When orthorhombic C4HfTa3 (Cmmm) is calculated with PBEsol, the volume is 11.2 Å³/atom.